With optB88-vdW//r²SCAN+rVV10, we obtain for trihydrido(trimethylamine)aluminium adsorbed on methylated a-SiO2 (SiOCH model) with 2.8 Si-CH3 and 1.4 OH per nm² (1.45 nm² cell) (remark: not checked against measurements; one patch of a glass that a learned potential made; the slab may have a lower form) a molecular ΔE_ads (negative for binding) of -0.95 eV.